DFT-PBEsol gives Mg2BeHgS4 (space group R3m) (remark: doubtful) a mean electronic relative permittivity of 5.587, a mean lattice thermal conductivity at 300 K of 2.181 W/(m K), a lattice thermal conductivity across the c axis at 300 K of 2.871 W/(m K), a lattice thermal conductivity along the c axis at 300 K of 0.801 W/(m K), a mean lattice thermal conductivity at 300 K with a single isotope of each element of 2.204 W/(m K) and a long-wavelength refractive index (mean over directions) of 2.364. DFT-PBEsol gives SrCoO6Br (space group P312) (-0.5% uniaxial strain along [0001]) (remark: doubtful) a mean electronic relative permittivity of 7.984 and a long-wavelength refractive index (mean over directions) of 2.826. DFT-PBEsol gives Ga4SiGe3O14 (space group R-3m) (remark: doubtful) a mean electronic relative permittivity of 4.824 and a long-wavelength refractive index (mean over directions) of 2.196. r2SCAN+D3(BJ)-ATM gives tetragonal AlNaPo₂ (space group I4/mcm) (remark: doubtful) a mean electronic relative permittivity of 8.391 and a long-wavelength refractive index (mean over directions) of 2.897. DFT-PBEsol gives tetragonal Cs₂Sr₂PBi (space group P4mm) (biaxially strained by -1.5% in the (100) plane) (remark: doubtful) a mean electronic relative permittivity of 6.751 and a long-wavelength refractive index (mean over directions) of 2.598. DFT-PBEsol predicts that cubic Ca₂Br₃F (space group Pn3̄m) has a mean electronic relative permittivity of 3.407, a long-wavelength refractive index (mean over directions) of 1.846 and a birefringence (extraordinary less ordinary index) of 0.000. r2SCAN+D3(BJ) gives monoclinic LuYGe₂O₇ (space group C2) (remark: doubtful: the cells may differ in a second way, such as a distortion that only some of them made, so their differences needn't come from the stated change) a mean electronic relative permittivity of 3.323. DFT-PBEsol gives rhombohedral TaInF₆ (space group R3̄) a mean electronic relative permittivity of 2.096, a long-wavelength refractive index (mean over directions) of 1.448 and a birefringence (extraordinary less ordinary index) of 0.000.